r²SCAN+U fit to orders, mean field gives monoclinic LiAlV₄O₆ (#12) (transition: Néel) a mean-field Néel temperature by the fit to orders of 893 K.